Computed values

formula & system & theory & remark & energy of the transition state relative to the gas-phase reactant [eV] \\
\hline
reaction Ru(dmpd)2* → Ru(CH₃C(CH₂)CHC(CH₂)CH₂)(dmpd)* + H* on Ru(101̄5) precovered with 5.9 CO per nm² & 1.69 nm² cell, dmpd: 2,4-dimethylpentadienyl & optB88-vdW//rev-vdW-DF2 & the same calculation in rev-vdW-DF2 missed its lab check on clean surfaces' barriers; any barrier to entering the layer is left out & -2.93 \\